Computed values

Within DFT (PBEsol), CGe4Si3 (11-20) (P3m1) (3.7 Å thin film) is found to have a surface energy σ of 0.62 J/m2.